Computed values

Compound & Symmetry & System & Method & Remark & Density of electronic states g(E) within roughly 0.4 eV on either side of the Fermi level [states/eV per atom] \\
\hline
CuI$_3$ & P$\bar{1}$, no. 2 & neutral iodine vacancy (site 3 of 3), 32-atom simulation cell & DFT (PBEsol) & - & 0.600 \\
Ta$_4$Ru$_5$Co & C2/m, no. 12 & - & DFT (PBEsol) & - & 0.579 \\
Ba$_5$Mg$_4$Au$_4$ & P$\bar{1}$, no. 2 & magnesium-site lead, on 1 of 8 sublattice sites & DFT (PBEsol) & - & 0.683 \\
NbW$_3$Se$_8$ & Imm2, no. 44 & tungsten-site iron (site 1 of 2), on 1 of 6 sublattice sites & rVV10 & - & 0.157 \\
Hf$_3$Ti$_3$Mo$_2$N$_8$ & P2/m, no. 10 & - & r2SCAN meta-GGA & - & 0.473 \\
Ir$_5$Sn$_7$ & I4mm, no. 107 & - & HSE12 & - & 0.257 \\
Ru$_7$IrSi$_8$ & Fmmm, no. 69 & neutral iridium on the silicon site (next to 8 Ru), 32-atom simulation cell & r2SCAN+SOC & doubtful & 0.398 \\
BaMg$_2$Ga$_6$ & Immm, no. 71 & barium-site lanthanum, on 1 of 4 sublattice sites & r2SCAN+D3(BJ)-ATM & - & 0.293 \\
CoAu$_3$Al$_6$ & P3m1, no. 156 & neutral cobalt on the gold site (next to 7 Al), 40-atom simulation cell & r2SCAN meta-GGA & - & 0.214 \\
BaMgAg & Pnma, no. 62 & magnesium-site indium, on 1 of 8 sublattice sites & r2SCAN meta-GGA & - & 0.638 \\
La$_8$GeSe$_7$ & I4/mmm, no. 139 & selenium-site sulfur (site 2 of 2), on 1 of 14 sublattice sites & r2SCAN meta-GGA & - & 0.526 \\
CaYPd$_4$Al$_2$ & P$\bar{6}$m2, no. 187 & - & AM05 & - & 0.511 \\